Computed values

LAK ΔSCF on r2SCAN geometries run on amorphous Ga-Zn oxide (Ga:Zn = 1:1), O atom (of a hydroxyl; neighbours Ga at 2.05 Å (which has 3 O), Zn at 2.08 Å (4 O), Ga at 2.15 Å (5 O); H at 0.967 Å; 0.97 Å from the defect) at interstitial H (charge -1; as a hydroxyl; nearest metals Ga at 2.5 Å, Ga at 2.6 Å, Zn at 2.6 Å, Zn at 2.9 Å and Zn at 3.4 Å) (remark: a learned potential made the glass; metals trap two of the electrons; includes a lasting rearrangement of the glass; without the cell's charged background, about 0.2 eV higher per unit of positive charge) finished: O 1s XPS binding energy shift vs. the mean over O atoms in the defect-free film = 1.35 eV
PBEsol ΔSCF on r2SCAN+rVV10 geometries run on clean β-Ga2O3(010) surface, surface Ga atom (bonded to 5 O, and to O of the adsorbate; 1.6 Å below the adsorbate-free surface's top heavy atom) beside intact adsorbed acetic acid, surface coverage 0.73 nm⁻² (remark: its lab check passed, but had no case like this; the surface is metastable, as it has a lower form; its calibration, in a metal, may not carry over; at best metastable, as a reacted form is lower; a bond of the surface opens) finished: Ga 2p3/2 BE (vs. E_vac of the adsorbate-free surface, one-point calibration to experiment) = 1122.93 eV
rev-vdW-DF2 run on an adlayer of OH on Al/Ru-terminated RuAl(110), 1.01 nm² cell (remark: not checked against measurements; the surface itself rearranges; at best metastable in rev-vdW-DF2; lies above a mixture of thinner and denser layers in rev-vdW-DF2) finished: ΔEf per adsorbate at 11.8 nm^-2 vs. H2O(g) and H2(g), mean = -0.66 eV
HSE06 hybrid DFT run on ordered Hf0.5Zr0.5O2 (space group Pc, monoclinic), N_O–Y_Zr, polar orthorhombic phase, Hf and Zr in alternate (001) planes, charge +1, spin 1/2, on the O site with 2 Hf and 1 Zr at a mean 2.11 Å, about C1 symmetry, nucleus: Hf with 6 O at 2.07 to 2.29 Å and 1 N at 2.23 Å, 2.23 Å from the atom with the most spin (remark: the isotropic part lacks core polarization) finished: ¹⁷⁷Hf isotropic hyperfine parameter a_iso = 6.98 MHz, axial part (A∥ − A_iso)/2 of the ¹⁷⁷Hf hyperfine tensor = 4.00 MHz
HSE06 on r2SCAN geometries run on Ga-Zn-O in the amorphous phase (Ga:Zn at. ratio 1:5), Zn atom (bonded to 4 O; 3.60 Å from the defect) at interstitial H (charge +1; as a hydroxyl; nearest metals Zn at 2.4 Å, Zn at 2.6 Å, Zn at 3.1 Å, Ga at 3.1 Å and Zn at 3.1 Å) (remark: such values missed their lab check; a learned potential made the glass) finished: QCC C_Q for Zn-67 = 16.0 MHz
r2SCAN meta-GGA run on scandium trialuminide (Al3Sc) (space group Pm-3m, cubic), L1_2, 4 GPa constant pressure, tensile load along [111], other stress components relaxed, stress and strain referenced to the state under pressure finished: lateral strain in the [1-10] direction at 1% elongation = -0.1 %, lateral strain in the [1-10] direction at 2.5% elongation = -0.4 %, lateral strain in the [1-10] direction at 5% elongation = -0.7 %, lateral strain in the [1-10] direction at 7.5% elongation = -1.0 %, lateral strain in the [1-10] direction at 10% elongation = -1.2 %, lateral strain in the [1-10] direction at 12.5% elongation = -1.3 %
HSE06 ΔSCF run on nitrided 4H-SiC/SiO2 stack with (0001) and (000-1) interfaces, C atom (bonded to 4 Si at 1.88 to 1.98 Å; 2.3 Å from the defect's centre; 1.2 Å into the 4H-SiC from the interface at the Si face (0001) of 4H-SiC) at interstitial H (charge -1; 2.5 Å into the 4H-SiC from the interface at the Si face (0001) of 4H-SiC) in a stack (remark: atoms' shifts narrowly missed their lab check; one small model of the interface) finished: ΔEB(C 1s) relative to the mean EB inside the 4H-SiC without the defect = -0.36 eV
r2SCAN+rVV10 run on arsenic-doped γ-InSe, R3m, with As substituting for 2% of the Se atoms (3.4×10²⁰ /cm³), bulk layered crystal, periodic array of neutral dopants, site beside 3 In (in its layer's lower half, along z), at the undoped r2SCAN+rVV10 lattice, site symmetry 3m (remark: not checked against measurements; another form is close in energy, and other methods may prefer it) finished: dopant lattice expansion coefficient β = (Δa/a)/N = -2.63 Å3, calculated band gap change due to dopant-induced lattice strain alone = -0.075 eV